Simulation summary

formula; case; method; force pulling the SiH2 back (at 8.41 fs) [eV/Å]; force pulling the SiH2 back (at 18.07 fs) [eV/Å]; force pulling the SiH2 back (at 29.02 fs) [eV/Å]; force pulling the SiH2 back (at 45.3 fs) [eV/Å]; force pulling the SiH2 back (at 73.9 fs) [eV/Å]; force pulling the SiH2 back (at 124.5 fs) [eV/Å]
initially clean Si(100)-p(2×2) (asymmetric dimers) with 10.2 H/nm² added; recoil ejection of SiH2 from the surface, recoil: 6.548 eV to whole SiH2, direction: outward normal, Si-Si bonds to surface: 2, depth of group's Si below highest atom: 1.27 Å, cell: 1.18 nm², temperature: 0 K, one trajectory; r²SCAN molecular dynamics; 3.05; 3.62; 3.28; 2.20; 0.8; 0.14